Simulation summary

Ca<sub>3</sub>Cd<sub>2</sub>As<sub>4</sub> [C2/m] by r2SCAN meta-GGA → calculated energy gap 0.00 eV
BeZnSe<sub>2</sub> [Pmn2<sub>1</sub>] by HSE06 hybrid DFT → calculated energy gap 3.38 eV